| Formula | Space group | Case | Method | Bader atomic charge at a single O site (distance to defect centre: 1.9 Å) [e] | Bader atomic charge at a single O site (distance to defect centre: 2.2 Å) [e] | Bader atomic charge at a single O site (distance to defect centre: 2.3 Å) [e] | Bader atomic charge at a single In site (distance to defect centre: 2.8 Å) [e] | Average Bader charge of 2 In atoms 3.1 Å from the defect center [e] | Bader atomic charge at a single O site (distance to defect centre: 3.1 Å) [e] |
|---|---|---|---|---|---|---|---|---|---|
| InGaZnO₄ | P2/m, #10 | V_O-Li_Zn associate, Ga and Zn arranged in rows, +1 charge state, oxygen site surrounded by 1 Zn at 1.98 Å and 3 In at 2.15–2.17 Å | r²SCAN | -1.32 | -1.33 | -1.33 | 1.89 | 1.87 | -1.32 |